DFT results

the study of a defect (r2SCAN, against HSE06's band edges, with one trapped carrier's self-interaction removed) run on cubic perovskite O3SiSr, Na_Sr finished: ΔH_f of the defect at E_F = E_VBM + E_g/2 in its most favorable growth limit = -0.35 eV